Simulation summary

Cs2NaInF6 (Fm-3m) by r2SCAN meta-GGA -> magnetization M 0.0 μ_B/atom
Rh2CuZn3 (Cmmm) by r2SCAN meta-GGA -> magnetization M 0.0 μ_B/atom
ThHS (I4/mmm) by r²SCAN+rVV10 (remark: the magnetic order is undecided) -> magnetization M 0.2 μ_B/atom
CsZnI3 (Cmc21) by r²SCAN+rVV10 -> magnetization M 0.0 μ_B/atom
PbCuPdSe3 (P212121) by r2SCAN meta-GGA -> magnetization M 0.0 μ_B/atom
Gd3Pd5 (Cmcm) by r2SCAN meta-GGA (remark: the magnetic order is undecided) -> magnetization M 0.9 μ_B/atom
SrAgGe2 (Pnma) by r2SCAN meta-GGA -> magnetization M 0.0 μ_B/atom
AgNpO4 (P21/c) by r2SCAN meta-GGA -> magnetization M 0.0 μ_B/atom